Simulation summary

tetragonal Pd5CrAs [P4/mmm, #123] by r²SCAN -> elastic shear modulus 59 GPa, tensile modulus 157 GPa
cubic Ca3NCl3 [I4132, #214] by r²SCAN -> theoretical bandgap 2.91 eV
L12 TiAl3 [Pm-3m], interstitial B by r²SCAN (remark: sensitive to the k-mesh) -> B–host binding energy for a single guest atom -1.33 eV
TiPtZn2 [Fm-3m] by r²SCAN -> formation energy from the elements -0.52 eV/atom
orthorhombic Zr2ScN3(010) surface [Immm, #71] by r²SCAN (remark: on (010), next to N and Zr) -> DFT-r2SCAN reaction barrier for H2 dissociation starting from the free molecule and clean surface 0.536 eV, energy barrier for H2 dissociation from the molecularly adsorbed state (r²SCAN) 0.64 eV, energy of the H2 dissociation transition state with the r2SCAN functional 0.54 eV, r2SCAN final-state (FS) energy of H2 split into neighbouring adsorbates 0.33 eV
cubic BiHoRa2O6 [Fm-3m, #225] by r²SCAN -> ρ_calc 9.42 g/cm3, decomposition energy ΔE_d (compound minus competing phases) -122 meV per atom
monoclinic CdAg2GeTe3Se [Cm, #8], interstitial Ag (Ag_i) by a hydrogen-like model (on r2SCAN+rVV10's band mass) (remark: a hydrogen-like estimate) -> donor level below the CBM 0.01 eV, deepest defect transition level, from the nearer of the VBM and CBM 0.01 eV
orthorhombic Rh5Ta2Ge [Pbam, #55] by r²SCAN -> net magnetization 0.00 μB per atom
orthorhombic LaAsS [Pnma, #62] by r2SCAN+rVV10 -> bulk modulus B_0 79 GPa
Zr4Zn3 [P6/mmm], (10-10) surface by r²SCAN -> E_surf 1.76 J m⁻²
orthorhombic Zn2BaO3 [Pna21, #33] by r²SCAN -> volume per atom 14.8 Å^3/atom
tetragonal AlHf2Si2(301) surface [P4/mbm, #127] by r²SCAN -> E_surf 1.45 J m⁻²
tetragonal Ga2Ag9Sr(310) surface [I41/amd, #141] by r²SCAN -> E_surf 0.87 J m⁻²
MoRu3 [P-6m2] by LDA -> elastic shear modulus 169 GPa, tensile modulus 436 GPa
orthorhombic AlZnHf(013) surface [Imma, #74] by PBEsol -> E_vac − E_F 4.12 eV
rhombohedral Cs2GeTe3O12 [R-3m, #166] by HSE06 -> net magnetization 0.00 μB per atom
tetragonal ZnTa8(210) surface [I4/mmm, #139] by r²SCAN -> E_vac − E_F 4.00 eV
monoclinic TeSO4 [Cc, #9] by r2SCAN+rVV10 -> net magnetization 0.00 μB per atom
monoclinic LaKSiS4 [P21, #4] by r²SCAN -> conduction-band density of states effective mass 2.41 m_0, density of states effective mass of holes m_dh 3.53 m_0, minimum CB to CB+1 separation ΔE_min around the CBM 0.29 eV, minimum directional electron effective mass 1.20 m_0, largest principal value of the conduction-band effective mass tensor 4.25 m_0, splitting between the spin-up and spin-down conduction band minima 0.00 eV
BiCoS [P213] by r2SCAN+rVV10 -> formation energy from the elements -0.22 eV/atom
α-Ga4GeO8, substitutional Co impurity at the Ge site (CoGe) by r2SCAN, against HSE06's band edges -> donor level below the CBM 3.31 eV, depth of the deepest Co level 1.83 eV, acceptor transition level relative to the valence band maximum 2.42 eV
τ-Ni21Hf2B6 by PBEsol -> volume per atom 9.8 Å^3/atom
ScV3O9 [C2/c] by r2SCAN+rVV10, for its lowest face -> surface energy γ 0.79 J m⁻², E_vac − E_VBM for this surface 8.24 eV
Zr5Al3 [I4/mcm], (101) surface by r²SCAN -> E_surf 1.79 J m⁻²